DFT results

Q: What does r2SCAN give for Cr on Mg's site in MgO in Fm-3m (neutral, 4 unpaired electrons)?
A: The distance between Cr and its 2 nearest O neighbours is 2.06 Å, the radial force constant kr between Cr and each of its 2 nearest O neighbours is 4.7 eV/Å², the Cr–O distance (3rd to 6th nearest O atoms) is 2.19 Å and the Cr–O stretching force constant for the 3rd to 6th nearest O atoms is 2.7 eV/Å².